DFT-HSE06 gives Ba₂TeCl₃ (space group I4/mmm) a calculated band gap of 2.43 eV.

DFT-r2SCAN predicts that FeNiSi (space group Pnma) (no spin) has a calculated band gap of 0.00 eV.

DFT-HSE06 gives LaCe2I2Br5 (space group I4/mmm) a calculated band gap of 0.34 eV.

DFT-r2SCAN predicts that NiPd3 (space group Pm-3m) has a calculated band gap of 0.00 eV.

DFT-PBE gives BaCu2TiS4 (space group Pma2) a calculated band gap of 1.29 eV.

DFT-HSE06 gives Mn₃FeAsSe₃ (space group Cm) a calculated band gap of 1.68 eV.

DFT-r2SCAN predicts that MoAl₄ (space group C2) has a calculated band gap of 0.00 eV.

DFT-HSE06 gives Ra₃Sm₄O₉ (space group P6̄) (remark: 4f levels left out) a calculated band gap of 4.07 eV.

r2SCAN+rVV10 predicts that ReCl4 (space group Cmce) has a calculated band gap of 0.66 eV.

DD-r2SCANH with spin-orbit coupling gives RbNaCu₆S₄ (space group P1̄) a calculated band gap of 1.64 eV.

DFT-PBE predicts that TmPdPtSn (space group F4̄3m) (remark: 4f levels left out) has a calculated band gap of 0.00 eV.

DFT-HSE06 gives Hf(AsO₄)Cl (space group P1̄) a calculated band gap of 5.94 eV.

DFT-HSE06 predicts that LiCa₂AlGe₂ (space group Pmc2₁) has a calculated band gap of 0.00 eV.

r2SCANh predicts that La₃AgSnS₇ (space group P6₃) has a calculated band gap of 3.01 eV.

HSEsol predicts that Ba₂SiSe₄ (space group Pnma) has a calculated band gap of 3.04 eV.

DFT-r2SCAN gives Li₂Fe₂Sb₃O₁₂ (space group P2) a calculated band gap of 0.93 eV.

DFT-PBE predicts that MnCoP₂ (space group Pmn2₁) has a calculated band gap of 0.00 eV.

DFT-HSE06 predicts that AgCdO₂ (space group C2/m) has a calculated band gap of 0.69 eV.

HSEsol gives Mg3TeSe2 (space group R3m) a calculated band gap of 2.51 eV.

DFT-HSE06 gives Li₅BO₄ (space group Cmcm) a calculated band gap of 7.50 eV.

DFT-HSE06 predicts that Tl₂AuNbO₄ (space group C2/m) has a calculated band gap of 3.03 eV.

DFT-r2SCAN predicts that Sr₂Rh₄H₁₃ (space group F4̄3m) has a calculated band gap of 0.00 eV.

GW (G0W0 from r2SCAN) gives ZrRhBi (space group F-43m) (start: r²SCAN) a calculated band gap of 1.41 eV.

DFT-HSE06 predicts that Rb₂AuGaCl₆ (space group Fm3̄m) has a calculated band gap of 0.57 eV.